Computed values

We ran rev-vdW-DF2 on ClF<sub>3</sub> (Cmc2<sub>1</sub>) (remark: doubtful) and found that its mean electron mass is 4.24 m_e.

We ran LDA on ordered Al<sub>0.5</sub>Ga<sub>0.5</sub>P<sub>0.75</sub>As<sub>0.25</sub> (Pm) (+1.6% [100] uniaxial strain) and found that its mean electron mass is 0.25 m_e.

When ordered CuAl<sub>0.5</sub>Ga<sub>0.5</sub>O<sub>2</sub> (Imm2) is calculated with PBEsol, the mean electron mass is 0.55 m_e.

We ran PBE on KAgIn2S4 (I-4) and found that its mean electron mass is 0.18 m_e.

When ordered Al<sub>0.5</sub>Ga<sub>0.5</sub>Sb (P3m1) is calculated with r²SCAN+D3(BJ)-ATM, the mean electron mass is 0.07 m_e.

We ran PBE+D3 on SnSi<sub>5</sub>C<sub>6</sub> (P3m1) (biaxial ε<sub>∥</sub> = -1.2%, (0001) plane) and found that its mean electron mass is 0.49 m_e.

We ran PBEsol on W<sub>2</sub>MoO<sub>9</sub> (Cmmm) (strained +2.25% in shear between [001] and [010]) (remark: doubtful: the gap is so narrow that the bands may be inverted) and found that its mean electron mass is 0.22 m_e.

We ran PBEsol on SrBiO<sub>2</sub>I (Cmcm) and found that its mean electron mass is 0.54 m_e.

When Sr<sub>2</sub>MgWO<sub>6</sub> (I4/m) (biaxial ε<sub>∥</sub> = -2%, (001) plane) is calculated with PBEsol, the mean electron mass is 1.23 m_e.

When ZrPtS<sub>4</sub> (P2/m) is calculated with LDA, the mean electron mass is 0.43 m_e.

We ran PBE on ordered Mg<sub>0.4</sub>Cd<sub>0.6</sub>S<sub>0.2</sub>Te<sub>0.8</sub> (Cm) (-1.6% [010] uniaxial strain) and found that its mean electron mass is 0.12 m_e.

We ran PBE+D3(BJ) on ordered Sn<sub>0.5</sub>Ge<sub>2</sub>Si<sub>0.5</sub>N<sub>4</sub> (Pm) (-1.6% [100] uniaxial strain) and found that its mean electron mass is 0.27 m_e.